Computed values

Formula & Symmetry & Functional & Remark & Result \\
\hline
tantalum tungsten carbide (TaWC2) & P-6m2 & r²SCAN & the magnetic order is undecided & largest atomic moment 0.12 μB; magnetisation 0.11 T; size of the spin polarisation at Fermi level 12 % \\
molybdenum manganese boride (Mo2MnB2) & P4/mbm & r²SCAN & - & largest atomic moment 2.75 μB; magnetisation 0.00 T; size of the spin polarisation at Fermi level 0.00 %; lead of parallel spins over the best other order -20 meV per magnetic atom \\
Sr2Mn2OSe2F2 & I4/mmm & r²SCAN & - & largest atomic moment 3.94 μB; magnetisation 0.00 T; lead of parallel spins over the best other order -159 meV per magnetic atom \\
magnesium nickel oxide (Mg15NiO16) & P4/mmm & r²SCAN+U & - & largest atomic moment 1.68 μB; magnetisation 0.00 T; lead of parallel spins over the best other order -47 meV per magnetic atom \\